- Al(N(CH3)2)2F adsorbed on the Al-terminated γ-TiAl(110) surface: rev-vdW-DF2 (remark: this method missed its lab check on binding energies) harmonic ΔG_ads at 200 °C, 10 Pa -1.33 eV, harmonic ΔG_ads at 300 °C, 10 Pa -1.01 eV, harmonic ΔG_ads at 400 °C, 10 Pa -0.70 eV
- CH3C(CH2)CH3 adsorbed on the N/Ti-terminated TiN(100) surface: r2SCAN+rVV10//rev-vdW-DF2 (remark: the same calculation in rev-vdW-DF2 missed its lab check on binding energies) harmonic ΔG_ads at 200 °C, 10 Pa 0.43 eV, harmonic ΔG_ads at 300 °C, 10 Pa 0.67 eV, harmonic ΔG_ads at 400 °C, 10 Pa 0.91 eV